Calculated properties

InLa2O6Tl (P21/c) by DFT (r2SCAN) -> electrons per atom (filled shells, O 2p) 4.9, band centre from the valence band top (filled shells, O 2p) -1.69 eV
NbMoPt6 (Pmm2) by DFT (r2SCAN) -> electrons per atom (filled shells, Nb 4d) 4.1, band centre from the Fermi level (filled shells, Nb 4d) -3.60 eV, electrons per atom (filled shells, Mo 4d) 5.1, band centre from the Fermi level (filled shells, Mo 4d) -3.28 eV, electrons per atom (filled shells, Pt 5d) 8.9, band centre from the Fermi level (filled shells, Pt 5d) -3.89 eV
CrIr2Ni (Pmmm) by DFT (r2SCAN) -> electrons per atom (filled shells, Cr 3d) 5.0, band centre from the Fermi level (filled shells, Cr 3d) -2.33 eV, electrons per atom (filled shells, Ni 3d) 8.7, band centre from the Fermi level (filled shells, Ni 3d) -2.17 eV, electrons per atom (filled shells, Ir 5d) 7.9, band centre from the Fermi level (filled shells, Ir 5d) -3.47 eV
K2TlAsF6 (P1) by DFT (r2SCAN) -> electrons per atom (filled shells, As 4s) 1.6, band centre from the valence band top (filled shells, As 4s) -7.19 eV, electrons per atom (filled shells, As 4p) 1.4, band centre from the valence band top (filled shells, As 4p) -4.92 eV, electrons per atom (filled shells, F 2p) 5.6, band centre from the valence band top (filled shells, F 2p) -3.45 eV
B8Cr2ScY (Pmc21) by DFT (r2SCAN) -> electrons per atom (filled shells, B 2p) 2.5, band centre from the Fermi level (filled shells, B 2p) -4.55 eV
Rh2Al (Cmcm) by DFT (r2SCAN) -> electrons per atom (filled shells, Rh 4d) 8.3, band centre from the Fermi level (filled shells, Rh 4d) -2.85 eV, electrons per atom (filled shells, Al 3p) 2.0, band centre from the Fermi level (filled shells, Al 3p) -4.26 eV
AlCl4 (C2/m) by r²SCAN+rVV10 -> electrons per atom (filled shells, Al 3p) 1.5, electrons per atom (filled shells, Cl 3p) 5.3, band centre from the valence band top (filled shells, Cl 3p) -2.28 eV
Br2FLa (P63/mmc) by r²SCAN+rVV10 -> electrons per atom (filled shells, F 2p) 5.4, band centre from the valence band top (filled shells, F 2p) -4.48 eV